Compound, Symmetry, Theory, Remark, Result
Na4Ag2MnCl8, C2/m, r²SCAN+rVV10, the magnetic order is undecided, magnetization M 0.00 μ_B/atom
Pt2B, "Pnnm, #58", DFT (r2SCAN), -, rigidity modulus 63 GPa; modulus of elasticity in tension 175 GPa
Ba2SnO4, "P4/mmm, #123", DFT (r2SCAN), -, heat of formation -2.58 eV/atom
Ca3TiO5, "P4/mmm, #123", hybrid DFT (HSE06), -, calculated band-gap energy 3.78 eV
ErMo15C8, "P1, #1", DFT (r2SCAN), -, volume per atom 12.7 A^3/atom
Ti8Pt8Si7Sb, F-43m, DFT (PBEsol), -, magnetization M 0.00 μ_B/atom
LaCu5Sn, "Pnma, #62", DFT (r2SCAN), -, rigidity modulus 47 GPa; modulus of elasticity in tension 123 GPa
NaCa15Ir8Ta8O48, P1, DFT (r2SCAN), -, calculated band-gap energy 0.00 eV
LaHfO3F, Pc, DFT (r2SCAN), -, ρ_calc 7.41 g/cm^3; E_hull (compound itself excluded from the hull) 72 meV atom⁻¹; cohesive energy (E_coh) 7.20 eV/atom
BaLuHO2, "Imma, #74", DFT (r2SCAN), -, heat of formation -2.64 eV/atom
Ni4Si, "I4/m, #87", DFT (r2SCAN), -, "rms Fermi velocity 3.06 10⁵ m/s; intraband plasma frequency for a-axis polarisation 4.65 eV; ω_p,b 4.65 eV; c-axis plasma energy ħω_p 4.14 eV"
Cu2Ta4O11, "C2/c, #15", DFT (r2SCAN), -, heat of formation -2.60 eV/atom
ScAu2In, "Fm-3m, #225", DFT (r2SCAN), -, incompressibility 117 GPa
AlAsO4, "I41md, #109", DFT (r2SCAN), -, calculated smallest valence-to-conduction band separation at the same k-point 1.67 eV
Ba2Sr2Bi2I, "R-3m, #166", r²SCAN+rVV10, the magnetic order is undecided, magnetization M 0.07 μ_B/atom
Ti3Si21N32, "P-6, #174", hybrid DFT (HSE06), -, calculated band-gap energy 2.70 eV